Simulation summary

formula; symmetry; system; functional; remark; calculated VBM–CBM gap [eV]
Co₃Ni₅; No. 123; same cell size and shape as Co₃Cu₅; HSE12s; -; 0.0
Pt₆AgAu; No. 123; -; HSE06 hybrid DFT; -; 0.0
MoIrNi; No. 11; -1.5% (001) biaxial strain; SOGGA; -; 0.0
TiVMo₂O₆; No. 146; uniaxial strain ε = -2% along [0001]; DFT (PBEsol); doubtful; 0.0
spinel CdIn2O4; Fd-3m; at 4 GPa; DD-r²SCANH; -; 3.3
Cd₃SnZnSe₅; No. 160; -; DFT (PBEsol); -; 0.0
Rb₃IrH₆; No. 225; at 3 GPa; AK13; -; 4.7
LaAuSnS₃; No. 63; -; DFT (PBEsol); -; 0.9
Ge2H12B2N2; P21/c; at 3 GPa; evGW0@PBEsol; -; 5.6
Mo₃GeSi₅; No. 107; -; MVS; -; 0.0
In₂AlNSb₂; No. 22; -; HSE06 hybrid DFT; -; 0.0
Zr₃Br₂Cl₄; No. 156; -; HSE06+D3; -; 1.1